| Crystal | Space group | Theory | Atomic volume [Å³/atom] |
|---|---|---|---|
| CuGaSSe | I212121 | r2SCAN+D4 | 19.9 |